Task: estimate the rev-vdW-DF2 result for interstitial oxygen in the subsurface region of TiN(100) (most favorable subsurface site in the top 2.15 Å for the most weakly adsorbed atom at a coverage of 5.6 O atoms per nm² (4 per supercell), the rest left on the surface) (remark: a host atom moved far off its site).
Answer: h_O above the clean-surface top atomic plane -0.01 Å, d_min(O–N) 1.53 Å, d_min(O–Ti) 2.15 Å, distance from O to its nearest O neighbor in the adlayer 3.06 Å and Bader effective charge of O -1.00 e

Task: estimate the ωB97X-D3(BJ) result for gaseous SiI3OCH3.
Answer: μ 1.62 D

Q: What does r2SCAN give for the complex formed by a F-for-N substitution and a S-for-N substitution (FN–SN) in GaN (M_tot = 1 μ_B at q = +2, M_tot = 0 μ_B at q = +1) (remark: one charge is never the lowest (negative U); the pair isn't bound at some charges; from an extrapolated curve; such barriers missed their lab check, and real ones can be far lower)?
A: The classical hole capture barrier at charge +1 from the configuration coordinate diagram is 0.00 eV.

Q: What does HSE06 on r2SCAN geometries give for an O atom (bonded to 2 In and 1 Zn; to 3 In and 1 Zn without the defect; 3.30 Å from the defect) at an O vacancy (charge 0; the missing O was bonded to 1 In and 3 Zn; nearest metals In at 1.5 Å, Zn at 1.9 Å, Zn at 2.2 Å, Zn at 2.9 Å and Zn at 3.3 Å) in a-InZnO (In:Zn = 1:1) (remark: such values missed their lab check; a learned potential made the glass; the sign means little, as η is near 1)?
A: The oxygen-17 quadrupolar coupling C_Q is -3.43 MHz.

Task: estimate the r2SCAN+rVV10 result for a Mo atom (in ClMoO2; bonded to 2 O and Cl, and to 2 Cu of the surface) of the adsorbed product of the step MoO2Cl2 → MoO2Cl* + Cl* on clean Cu(110) surface (adsorption density 0.93 nm⁻²) (remark: not fully relaxed in its magnetic state; the product may have lower forms).
Answer: length of the shortest molybdenum–oxygen bond 1.74 Å, maximum Mo–O bond length 1.81 Å, Mo–Cl bond length 2.37 Å, length of the shortest bond from molybdenum to surface copper 2.62 Å, maximum bond length r_max(Mo–Cu_surf) 2.64 Å and height z (z = 0 at the top heavy atom of the adsorbate-free surface) 1.5 Å

Task: estimate the HSE06 (relaxed in HSE06) result for Cl interstitial in an amorphous In-Ga mixed oxide (In:Ga = 1:2 by moles of metal) (at a site where it relaxes in charge state -1 to a chloride ion with one Cl–Ga bond of 2.45 Å and two Cl–In bonds of 2.84 and 2.99 Å, Fermi level at the CBM, relative to ½Cl₂) (remark: a learned potential made the glass; not checked against measurements; one site in one model; includes a lasting rearrangement of the glass).
Answer: ΔE_f (charge -1) -0.69 eV

Task: estimate the r2SCAN+rVV10 result for HNMe2 adsorbed on AlN(0001), with three F for every four top Al atoms (coverage 1.00 per nm², intact) (remark: the slab has an unscreened polarization field; a bond of the surface opens).
Answer: slab deformation energy 1.18 eV, adsorbate distortion energy 0.15 eV, interaction energy of the deformed adsorbate and surface -3.98 eV and ΔE_c,nl on adsorption (nonlocal dispersion term) -0.30 eV

Q: What does transition-state theory with Eckart tunneling on ωB97M-V//ωB97X-D3(BJ) give for the gas-phase proton-transfer reaction BBr₃ + (CH₃)₃CNH₂ → BBr₂NHC(CH₃)₃ + HBr (remark: this method missed its lab check on rates; overstated, as the saddle lies below the reactants)?
A: The log10(k_∞/cm³ molecule⁻¹ s⁻¹) at 100 °C is -13.1, the log10(k_∞/cm³ molecule⁻¹ s⁻¹) at 200 °C is -13.6, the log10(k_∞/cm³ molecule⁻¹ s⁻¹) at 300 °C is -13.9 and the log10(k_∞/cm³ molecule⁻¹ s⁻¹) at 400 °C is -14.1.

Q: What does r2SCAN ΔSCF on r2SCAN+rVV10 geometries give for an N atom (in C8H20N2Si; bonded to 2 C and Si) of reacted SiH2(NEt2)2 (split into C8H20N2Si (on Ir) and 2 × H (on Ir)) on clean Ir(111) surface (adsorption density 0.63 nm⁻²) (remark: its lab check passed, but had no case like this; other products may be lower)?
A: The BE(N 1s) relative to the Fermi edge with single-line experimental calibration is 398.02 eV.

Task: estimate the DD-PBE0 result for H interstitial in amorphous In-Si-Zn-O (In:Si:Zn = 3:1:2) (E_F − E_CBM = 0, Δμ = 0 with respect to ½H₂) (remark: a learned potential made the glass; the activation energy is too high, to judge by measurements on In-Ga-Zn oxides).
Answer: inter-sample standard deviation of the lowest formation energy plus the long-range migration barrier, charge state +1 0.09 eV

Task: estimate the DD-PBE0 on HSE06 geometries result for Ba on Hf's site next to W on Hf's site in monoclinic HfO2 [P21/c] (charge -2, spin 1, about C1 symmetry).
Answer: net unpaired spin on all barium atoms combined 0.00 electrons, net unpaired spin on all hafnium atoms combined 0.08 electrons, net unpaired spin on all oxygen atoms combined 0.46 electrons and net unpaired spin on all tungsten atoms combined 1.46 electrons

Task: estimate the LC-ωPBE-D3(BJ)/SMD//B3LYP-D4 result for HCl + Sc(OH)₂(OScCl₂(H₂O))(H₂O) = ScCl₃(H₂O) + Sc(OH)₃(H₂O) (aqueous, left to right) (un-ionized molecules at 1 M in pure water, without explicit solvation) (remark: checked against only a few measurements).
Answer: change in Gibbs energy on reaction at 25 °C 1.6 kJ mol⁻¹

Q: What does RPBE give for substitutional Hg at the Σ9 (221)[11̄0] symmetric tilt grain boundary of fcc Al (uniaxial tensile strain along the GB normal at 0 K with fixed transverse dimensions, one mercury atom per 0.48 nm² of GB, bicrystal of 80 sites, 5.6 Å wide at its narrowest, 14 Å between GBs) (remark: not checked against measurements; usually a few % past an instability)?
A: The ideal strength in tension, taken as the highest normal stress is 6.2 GPa.

Q: What does r2SCAN with semicore states give for an O atom (bonded to 2 In and 1 Zn at 2.00 to 2.10 Å) in a-InZnO (In:Zn = 5:1) (defect-free quenched configuration #4) (remark: such values missed their lab check; a learned potential made the glass)?
A: The oxygen-17 quadrupolar coupling C_Q is 3.33 MHz.

Q: What does rev-vdW-DF2 give for the dissociation of adsorbed PH₂ into adsorbed PH and H on Pt(111)?
A: The d_TS(P-H), breaking bond is 1.50 Å, the magnitude of the imaginary vibrational wavenumber at the saddle point, slab kept rigid is 278 cm⁻¹, the transition-state net Bader charge of the adsorbate is 0.41 e and the zero-point energy correction to the forward activation energy is -0.07 eV.

Q: What does HSE06 give for the complex formed by a substitutional S dopant and a substitutional S dopant (SC–SC) in diamond (C) (charge -1, spin 1/2, about Cs symmetry, nucleus: S with 6 C at 1.66 to 2.10 Å and 1 S at 2.35 Å, part of the defect and with the most spin) (remark: the isotropic part lacks core polarization)?
A: The isotropic component of the sulfur-33 hyperfine interaction is 251 MHz and the ³³S axial hyperfine coupling constant b (where A∥ = a + 2b) is 28.0 MHz.

Task: estimate the r2SCAN+rVV10 result for the reaction Zr(OiPr)3* + F* → Zr vacancy + ZrF(OiPr)3(g) at a top Zr atom (originally bonded to 6 F; already out on the surface, 6.4 Å from its lattice site) on ZrO₂(1̄11) (monoclinic, fluorinated surface, 18.0 F/nm²) (reconstructed surface, 1.33 nm² cell) (remark: not checked against measurements; includes a rearrangement of the surface; the surface has many rebuilt forms, and lower ones may exist; the surface is metastable, as it has a lower form).
Answer: ΔE_des of the etch product 3.78 eV

Task: estimate the r2SCAN result for a Ga atom (with a share of the trapped electrons; neighbours O at 1.87, 1.88 and 1.95 Å; nearest metal Zn at 2.39 Å; 1.68 Å from the defect) at an O vacancy (charge 0; the missing O was bonded to 2 Ga and 1 Zn; nearest metals Ga at 1.7 Å, Zn at 1.9 Å, Ga at 2.9 Å, Ga at 3.0 Å and Ga at 3.6 Å) in a-GaZnO (Ga:Zn = 1:1) (remark: not checked against measurements; a learned potential made the glass; includes a lasting rearrangement of the glass; with the core hole its sign may differ).
Answer: initial-state Ga 1s core-level binding energy shift relative to the Ga average in the defect-free film -0.01 eV and initial-state Ga 1s core-level binding energy shift relative to the same atom in the defect-free structure -0.06 eV

Q: What does HSE06 give for a N-for-O substitution (NO) in bixbyite In₂O₃ [Ia3̄, no. 206] (M_tot = 2 μ_B at q = +3, M_tot = 1 μ_B at q = +2)?
A: The mass-weighted atomic displacement between the relaxed +3 and +2 charge states is 3.71 amu^½ Å and the maximum ionic displacement between the +3 and +2 charge states is 0.25 Å.

Task: estimate the r2SCAN+rVV10 result for a shorted capacitor of wurtzite Al0.67Sc0.33N (0001) on Pt(111) and under Hf-ended HfN(111) (8 cation planes thick, ordered alloy with zigzag chains of the rarer cation, fcc Pt and rock-salt HfN strained to fit the film, abrupt single-domain model, polarized away from the top interface, at the interface that the polarization points away from) (remark: not checked against measurements).
Answer: interfacial N–Hf contact density (N in the film, Hf in the electrode) 10.9 per nm², smallest interatomic separation between film-side N and electrode-side Hf 2.07 Å, avg. contact length, film N to electrode Hf 2.09 Å, interfacial Sc–Hf contact density (Sc in the film, Hf in the electrode) 10.9 per nm², smallest interatomic separation between film-side Sc and electrode-side Hf 3.21 Å and avg. contact length, film Sc to electrode Hf 3.21 Å

Q: What does HSE06 ΔSCF on r2SCAN+rVV10 geometries give for a surface Zn atom (bonded to 2 O and F, and to F of the adsorbate; 2.7 Å below the adsorbate-free surface's top heavy atom) beside reacted WF6 (split into F5W (on O and Zn) and F (on Zn)) on wurtzite ZnO(101̄0) face after fluorination to 11.9 F atoms per nm² (adsorption density 0.75 nm⁻²) (remark: its lab check passed, but had no case like this; the surface is metastable, as it has a lower form; other products may be lower)?
A: The Zn 2p3/2 CLS relative to the substrate component is 0.78 eV.

Task: estimate the ωB97X-D3(BJ) result for the transition state of the gas-phase ligand exchange Pt(acac)2 + SiH2I2 → Pt(acac)I + SiH2IOC(CH3)(CHC(CH3)(O)) (singlet path; acac: acetylacetonate).
Answer: d(Pt–O) of the breaking bond 2.00 Å, Mayer bond index of the breaking Pt···O bond 0.75, d(Si–I) of the breaking bond 2.43 Å, Mayer bond index of the breaking Si···I bond 1.09, length of the forming Pt–I bond 2.78 Å and Mayer bond order (MBO) of the Pt–I bond being formed 0.34

Q: What does r2SCAN give for the complex formed by an Al-for-Si substitution and an O-for-C substitution (AlSi–OC) in 4H-SiC [P6₃mc, no. 186] (ground-state structure at each charge state q) (remark: not checked against measurements)?
A: The charge-state -1 relaxation volume, Fermi level pinned to the valence band edge is 5.7 Å3, the defect relaxation volume in charge state -1 at E_F = E_CBM is 5.4 Å3, the strain derivative of the defect formation energy, dE_f/dε, for biaxial tension in the (001) plane, q = -1, E_F at the VBM is -123 meV/%, the dE_f/dε for uniaxial stress ∥ [100] (ε > 0 in tension, q = -1, E_F = E_VBM, min. over orientations) is -133 meV/% and the maximum strain derivative of the defect formation energy over orientations, uniaxial tension along [100], charge state -1, Fermi level at the VBM is 13 meV/%.

Q: What does r2SCAN+rVV10 with HSE06 band edges give for interstitial Zn in Bi3SbTe6 [R-3m] (an ordered alloy) (remark: a further charge may be stable; a lower state may be missing; this method missed its lab check)?
A: The max. stable charge state q is 2 e and the lowest stable net charge is 0.00 e.

Task: estimate the PBEsol ΔSCF on r2SCAN geometries result for a Ti atom (bonded to 5 N at 1.98 to 2.25 Å and 1 Si at 2.98 Å; 2.2 Å from the defect's centre; in the electrode's outer plane) at an O vacancy (2.0 Å into the amorphous SiO2 from the electrode's outer plane) in a stack of amorphous SiO2 between TiN(001) electrodes with 1.7 more O per nm² (remark: atoms' shifts narrowly missed their lab check; one small model of the interface).
Answer: ΔE_B(Ti 2p) relative to the same atom in the defect-free system -0.14 eV, Ti 2p core-level shift in the initial-state approximation, with respect to the same atom in the absence of the defect -0.15 eV and final-state contribution to the Ti 2p core-level shift relative to the same atom without the defect 0.01 eV

Task: estimate the rev-vdW-DF2//r2SCAN+rVV10 result for the etch step (*NH)2(*O)SiF + HF(g) → (*NH)2SiF2 + *OH (HF breaking the Si-O back bond, with a neighbouring group of the surface as the proton's relay) on amorphous Si₂N₂O with NH₂, OH and NH surface densities of 1.7, 3.4 and 3.4 nm⁻², respectively (1.18 nm² cell, at the silicon atom that initially has bonds of 1.59 Å to fluorine, 1.64 Å to oxygen and 1.69 and 1.71 Å to nitrogen and loses the 1.64 Å bond) (remark: not checked against measurements; one patch of a glass that a learned potential made; one site of one small amorphous model; the surface is metastable, as it has a lower form).
Answer: E_ads = E(surface + reactant) − E(surface) − E(reactant) -0.93 eV and net energy change from non-interacting reactants to product at the preferred site among those tested -0.74 eV

Task: estimate the HSE06 result for the complex formed by a substitutional Au dopant and a Na interstitial defect (Au_{Si}–Naᵢ) in Si (charge +1, spin 1/2, about Cs symmetry, nucleus: Si with 4 Si at 2.35 to 2.47 Å and 1 Na at 2.77 Å, 4.46 Å from the atom with the most spin, mean of 2 alike) (remark: the ground state is unsure).
Answer: local spin population from Voronoi analysis 0.015 electrons, spin-up minus spin-down s occupation in the atom's PAW sphere 0.001 electrons and p-orbital spin population in the atom's PAW sphere 0.006 electrons

Q: What does HSE06 on r2SCAN+rVV10 geometries give for polar orthorhombic (Pca21) ZrO2 with Er on 6.25% of the cation sites and compensating vacancies on 1.56% of the O sites ((111) film at 0% biaxial strain, one quasi-random Zr30Er2O63 cell, lowest unconstrained path found for polarization reversal in 32 formula units) (remark: not checked against measurements)?
A: The polarisation switching barrier is 28.3 meV per formula unit.

Q: What does PBEsol give for the band of the antisymmetric N-H stretch of weakly hydrogen-bonded NH2 bonded to Si (one mode per cell) at the reacting site before the step N-H* + SiCl4 → N-SiCl3* + HCl on β-phase Si₃N₄ (0001) surface with areal densities of 6.0 NH₂/nm² and 6.0 NH/nm² (A_cell = 1.5 nm²) (remark: not checked against measurements)?
A: The IR band intensity per simulation cell (electric field along the surface normal) is 7.7 km/mol.

Task: estimate the r2SCAN on r2SCAN+rVV10 geometries result for a surface Au atom (bonded to 2 H and 9 Au; 0.2 Å above the adsorbate-free surface's top heavy atom) beside the adsorbed product of the step H2 → H* + H* (H2 dissociates at a bond to H) on clean Au(111) surface (adsorption density 0.86 nm⁻²) (remark: the real surface's full reconstruction is left out; the product may have lower forms).
Answer: ground-state q_Bader(Au) 0.05 e and final-state Bader charge of Au, including the core-hole charge 0.36 e

Task: estimate the optB88-vdW//rev-vdW-DF2 result for the reaction HfCpCl2* → HfCpCl* + Cl* on Hf/N-terminated HfN(100) (remark: the same calculation in rev-vdW-DF2 missed its lab check).
Answer: energy barrier for the surface reaction from the adsorbed initial state 0.44 eV

Q: What does r2SCAN+rVV10 give for polar orthorhombic (Pca21) Hf0.5Zr0.5O2 with Sr on 3.12% of the cation sites and compensating vacancies on 1.56% of the O sites (clamped to the polar phase's (111) plane at -2% biaxial strain, in its own lowest orientation, one quasi-random Zr16Hf15SrO63 cell)?
A: The average effective coordination number of Sr is 6.3, the d_mean(Sr), bond length is 2.425 Å, the average effective coordination number of Hf is 6.7, the d_mean(Hf), bond length is 2.114 Å, the average effective coordination number of Zr is 6.7 and the d_mean(Zr), bond length is 2.130 Å.